With r²SCAN+rVV10, we obtain for AgTe2Se (space group I4/mmm) a volume of 25 Å³ per atom.

Calculations on VCdTl2F6 (space group Fm-3m) with r²SCAN+U yield a volume of 16 Å³ per atom.

With r²SCAN+rVV10, we obtain for LaPdScTe3 (space group P21/m) a volume of 27 Å³ per atom.

With r2SCAN, we obtain for Zn2TlK2F7 (space group I4/mmm) a volume of 15 Å³ per atom.